- anatase TiO2 (I41/amd), Cu on Ti's site, in its lowest form at each charge: DD-r²SCAN (remark: the supercell may bias an open shell's anisotropy; not checked against measurements) sensitivity of the defect formation energy to biaxial tensile strain in the (001) plane, charge state -1, electron chemical potential at the VBM -61 meV/%, strain derivative of the defect formation energy under uniaxial tension along [100], charge state -1, Fermi level at the VBM -24 meV/%